DFT results

compound  space group  functional  result
MgAgZn₂  Pmmn  r2SCAN  average QTAIM charge of Mg 1.58 e; average QTAIM charge of Ag -0.90 e; average QTAIM charge of Zn -0.34 e
LaIr₂B₂  Fddd  r2SCAN  average QTAIM charge of La 1.65 e; average QTAIM charge of Ir -0.85 e; average QTAIM charge of B 0.03 e
LiBaBiSe₃  P2₁/m  r2SCAN+rVV10  average QTAIM charge of Li 0.87 e; average QTAIM charge of Ba 1.46 e; average QTAIM charge of Bi 1.19 e; average QTAIM charge of Se -1.17 e
MoP₂O₇  C2  r2SCAN+U  average QTAIM charge of Mo 2.55 e; average QTAIM charge of P 3.90 e; average QTAIM charge of O -1.48 e
NaCuMgS₂  P2/c  r2SCAN  average QTAIM charge of Na 0.88 e; average QTAIM charge of Cu 0.21 e; average QTAIM charge of Mg 1.67 e; average QTAIM charge of S -1.38 e
MnCoGe  Ima2  r2SCAN  average QTAIM charge of Mn 0.72 e; average QTAIM charge of Co -0.20 e; average QTAIM charge of Ge -0.52 e
Ag₅Zn  R32  r2SCAN  average QTAIM charge of Ag -0.06 e; average QTAIM charge of Zn 0.32 e
Rb₃TmY₂O₆  C2/m  r2SCAN  average QTAIM charge of Rb 0.81 e; average QTAIM charge of Tm 2.14 e; average QTAIM charge of Y 2.17 e; average QTAIM charge of O -1.48 e
LaNi4In  Cmmm  r2SCAN  average QTAIM charge of La 1.42 e; average QTAIM charge of Ni -0.37 e; average QTAIM charge of In 0.07 e
Mo₂RhPt₆  C2/m  r2SCAN  average QTAIM charge of Mo 1.26 e; average QTAIM charge of Rh -0.10 e; average QTAIM charge of Pt -0.40 e
Ba₂NiCuN  P4/mmm  r2SCAN  average QTAIM charge of Ba 1.16 e; average QTAIM charge of Ni 0.01 e; average QTAIM charge of Cu -0.91 e; average QTAIM charge of N -1.42 e
Sc₂Zn  Cmcm  r2SCAN  average QTAIM charge of Sc 1.09 e; average QTAIM charge of Zn -1.76 e
PbAlTeO6  P-31c  r2SCAN  average QTAIM charge of Pb 1.82 e; average QTAIM charge of Al 2.59 e; average QTAIM charge of Te 3.43 e; average QTAIM charge of O -1.31 e
La2Ag3AuZn4  P-4m2  r2SCAN  average QTAIM charge of La 1.58 e; average QTAIM charge of Ag -0.70 e; average QTAIM charge of Au -1.04 e; average QTAIM charge of Zn 0.00 e
Gd₆Al₂GeS₁₄  P3  r2SCAN  average QTAIM charge of Gd 1.97 e; average QTAIM charge of Al 2.35 e; average QTAIM charge of Ge 1.44 e; average QTAIM charge of S -1.28 e
MnCuAuZn  F-43m  r2SCAN  average QTAIM charge of Mn 0.75 e; average QTAIM charge of Cu -0.03 e; average QTAIM charge of Au -0.96 e; average QTAIM charge of Zn 0.24 e
Li₆Mn₂O₇  P-1  r2SCAN+U  average QTAIM charge of Li 0.89 e; average QTAIM charge of Mn 1.98 e; average QTAIM charge of O -1.33 e
Y₄RhPd₂  R-3m  r2SCAN  average QTAIM charge of Y 1.55 e; average QTAIM charge of Rh -1.89 e; average QTAIM charge of Pd -2.16 e
V2Ni21B6  Fm-3m  r2SCAN  average QTAIM charge of V 1.23 e; average QTAIM charge of Ni -0.04 e; average QTAIM charge of B -0.27 e
Mn₂Pd₈As  P4/mmm  r2SCAN  average QTAIM charge of Mn 0.97 e; average QTAIM charge of Pd -0.27 e; average QTAIM charge of As 0.22 e
BaAgIn₂Ge  Imm2  r2SCAN  average QTAIM charge of Ba 1.25 e; average QTAIM charge of Ag -0.37 e; average QTAIM charge of In -0.05 e; average QTAIM charge of Ge -0.77 e
V₂CoPt₂  C2/m  r2SCAN  average QTAIM charge of V 1.17 e; average QTAIM charge of Co 0.01 e; average QTAIM charge of Pt -1.17 e
VNi₃Al₂  P4/mmm  r2SCAN  average QTAIM charge of V 0.99 e; average QTAIM charge of Ni -1.58 e; average QTAIM charge of Al 1.88 e
Pd₆Cu₅Ge  Immm  r2SCAN  average QTAIM charge of Pd -0.29 e; average QTAIM charge of Cu 0.23 e; average QTAIM charge of Ge 0.54 e